Simulation summary

Q: What does r2SCAN+rVV10 give for the reaction Zn(CH3)2(g) → ZnCH3* + CH3* (dissociative adsorption; ZnCH3 goes to the As atom and CH3 to the Ga atom) at two bonded surface atoms (bare Ga and bare As) on adsorbate-free GaAs(111)A in its (2×2) phase (1.66 nm² cell)?
A: The Zn-As bond length of the newly formed bond in the product is 2.46 Å and the C-Ga bond length of the newly formed bond in the product is 1.97 Å.